{"formula": "NbZn₄", "sg": "Imma", "xc": "DFT (r2SCAN)", "nearest neighbours (Zn–Zn) [Å]": 2.44, "nearest neighbours (Nb–Zn) [Å]": 2.76}
{"formula": "Mg₂NiAu₈", "sg": "Immm", "xc": "DFT (r2SCAN)", "nearest neighbours (Ni–Au) [Å]": 2.51, "nearest neighbours (Mg–Au) [Å]": 2.76}
{"formula": "KAg2CuSe2", "sg": "C2/m", "xc": "DFT (r2SCAN)", "nearest neighbours (Cu–Se) [Å]": 2.41, "nearest neighbours (Ag–Se) [Å]": 2.60, "nearest neighbours (K–Se) [Å]": 3.34}
{"formula": "CoNi₁₂Al₃", "sg": "P4/mmm", "xc": "DFT (r2SCAN)", "nearest neighbours (Co–Ni) [Å]": 2.46, "nearest neighbours (Ni–Ni) [Å]": 2.46, "nearest neighbours (Ni–Al) [Å]": 2.48}
{"formula": "Sr₃Au₂Bi₂", "sg": "C2/m", "xc": "r²SCAN+rVV10", "nearest neighbours (Au–Au) [Å]": 2.77, "nearest neighbours (Au–Bi) [Å]": 2.98, "nearest neighbours (Sr–Au) [Å]": 3.16}
{"formula": "C30H28Co2N6O10", "sg": "P-1", "xc": "r²SCAN+rVV10", "nearest neighbours (H–O) [Å]": 0.98, "nearest neighbours (N–H) [Å]": 1.02, "nearest neighbours (H–C) [Å]": 1.08, "nearest neighbours (C–O) [Å]": 1.26, "nearest neighbours (N–C) [Å]": 1.33, "nearest neighbours (C–C) [Å]": 1.37}
{"formula": "ScTaN₂", "sg": "R3m", "xc": "DFT (r2SCAN)", "nearest neighbours (Sc–N) [Å]": 2.16, "nearest neighbours (Ta–N) [Å]": 2.20}
{"formula": "Ag₃Sc₃ZrTe₈", "sg": "R-3m", "xc": "r²SCAN+rVV10", "nearest neighbours (Sc–Te) [Å]": 2.93, "nearest neighbours (Zr–Te) [Å]": 2.94, "nearest neighbours (Ag–Te) [Å]": 3.00}
{"formula": "Rb₃BiPu₂O₉", "sg": "P3m1", "xc": "DFT (r2SCAN)", "nearest neighbours (Pu–O) [Å]": 1.96, "nearest neighbours (Bi–O) [Å]": 2.20, "nearest neighbours (Rb–O) [Å]": 2.99}
{"formula": "Zn₂Ga₆Sn", "sg": "C2/m", "xc": "DFT (r2SCAN)", "nearest neighbours (Ga–Ga) [Å]": 2.62, "nearest neighbours (Zn–Ga) [Å]": 2.64, "nearest neighbours (Ga–Sn) [Å]": 2.95}
{"formula": "Tl₂ZnNp₃O₁₂", "sg": "C2/m", "xc": "DFT (r2SCAN)", "nearest neighbours (Np–O) [Å]": 1.84, "nearest neighbours (Zn–O) [Å]": 2.04, "nearest neighbours (Tl–O) [Å]": 2.65}
{"formula": "La₂Ag₂Al₃", "sg": "C2/m", "xc": "DFT (r2SCAN)", "nearest neighbours (Al–Al) [Å]": 2.66, "nearest neighbours (Ag–Al) [Å]": 2.72, "nearest neighbours (La–Ag) [Å]": 3.19}
{"formula": "Na₂PdSeS", "sg": "Cmc2₁", "xc": "DFT (r2SCAN)", "nearest neighbours (Pd–S) [Å]": 2.38, "nearest neighbours (Pd–Se) [Å]": 2.47, "nearest neighbours (Na–S) [Å]": 2.84, "nearest neighbours (Na–Se) [Å]": 2.95}
{"formula": "NdNpO2I2", "sg": "P4mm", "xc": "r²SCAN+rVV10", "nearest neighbours (Nd–O) [Å]": 2.34, "nearest neighbours (Np–O) [Å]": 2.36, "nearest neighbours (Np–I) [Å]": 3.38, "nearest neighbours (Nd–I) [Å]": 3.42}
{"formula": "Sr₅Ca₂Zn", "sg": "Pbam", "xc": "DFT (r2SCAN)", "nearest neighbours (Ca–Zn) [Å]": 3.31, "nearest neighbours (Sr–Zn) [Å]": 3.37, "nearest neighbours (Sr–Sr) [Å]": 4.07}
{"formula": "LiSrInO3", "sg": "P21/m", "xc": "DFT (r2SCAN)", "nearest neighbours (Li–O) [Å]": 1.87, "nearest neighbours (In–O) [Å]": 2.15, "nearest neighbours (Sr–O) [Å]": 2.55}